Calculated properties

We ran PBEsol on HSE06 geometries on Zr on Al's site next to a vacancy of Al in wurtzite AlN (P63mc) (charge +1, spin 3/2, about Cs symmetry, nucleus: Al with 4 N at 1.85 to 1.89 Å, 3.83 Å from the atom with the most spin, mean of 2 alike) (remark: the ground state is unsure) and found that its ²⁷Al quadrupolar coupling constant is -5.71 MHz and its Voronoi spin population of the atom is 0.002 electrons.